First-principles data

the manganese telluride (11-20) surface (space group P6_3/mmc) (8.1 Å thick) was studied in DFT (LDA), where its spin polarisation near the Fermi level equals -36.09 % and its largest spin moment on one atom equals 2.691 μB.

The point defect Br_S (next to 6 W) in TiWCS (space group P-6m2) (site fraction 1/8) was studied in DFT-PBEsol, where its density of states within about 0.4 eV of the Fermi level equals 0.442 states/eV per atom.

Within DFT-r2SCAN, the (110) surface of LiCrRu2 (space group Fm-3m) (8.2 Å film) (remark: doubtful: it includes the strain energy of another functional's geometry) is found to have a surface energy of 2.36 J/m².

Within DFT-PBEsol, the FeCo2 (0001) surface (space group P-3m1) (18.2 Å thick) is found to have a magnetic moment of 1.91 μB per atom.

Within r2SCAN+rVV10, Al3In (space group R-3m) (under -1.5% of biaxial strain in the (111) plane) is found to have a density of states within about 0.4 eV of the Fermi level of 0.390 states/eV per atom.

Within revPBE, ordered AlP0.8As0.2 (space group I-4) is found to have a mean electronic relative permittivity of 8.283 and a long-wavelength refractive index (mean over directions) of 2.878.

the tetragonal platinum(II) sulfide (101) surface (12.2 Å thick) was studied in PET-MAD-S 1.6 (machine-learned potential), where its surface energy equals 1.09 J/m².

Within r2SCAN+D3(BJ), a sheet of α-As2Te3 (space group C2/m) (2 layers) is found to have a theoretical band gap of 0.62 eV. When bulk As2Te3 (C2/m) is measured, the band gap is 1.0 eV (298 K).

Within MACE-MPA-0 (machine-learned potential), the point defect Cu_Ni (next to 4 Pt and 6 Si) in Pt4Ni4Ge3Si5 (space group Pm) (site fraction 1/8) is found to have a substitution energy of 1.14 eV.

Within RPBE, Zr2CN (space group C2/m) is found to have a theoretical band gap of 0.00 eV.

Within DFT-PBEsol, CaAlAs (space group P3m1) (remark: without LO-TO splitting) is found to have a highest zone-center phonon of 297 cm⁻¹.

Within PBE+D3(BJ), a 2D form of LiCuHf2Se5 (space group Cmcm) (number of layers: 1) is found to have a formation energy of -1.02 eV per atom.

The point defect P_Se in rocksalt yttrium monoselenide (6.25% P-doped) was studied in DFT-r2SCAN, where its density of states within about 0.4 eV of the Fermi level equals 0.486 states/eV per atom.

the wurtzite magnesium telluride (10-10) surface (7.9 Å thick) was studied in DFT-r2SCAN, where its mean distance to the nearest neighbour equals 2.717 Å, its distance between the film's outermost nuclei equals 5.777 Å and its shortest distance between two atoms equals 2.673 Å.

Within SevenNet-l3i5 (machine-learned potential), Mg2BiSb3O12 (space group Cmm2) is found to have a formation energy of -1.62 eV per atom.

The neutral point defect V_Al in aluminum arsenide (32-atom cell, As-rich growth conditions) was studied in PBE+D3(BJ), where its formation energy equals 3.29 eV.